Computed values

When hexagonal NiCoIn (P6₃/mmc, hexagonal) is calculated with RPBE, the D(E) averaged from about 0.2 eV below to about 0.2 eV above E_F is 1.361 states/eV per atom, the electron spin polarization in an energy window around E_F is -59.89 % and the largest local magnetic moment (spin contribution) is 1.204 μB.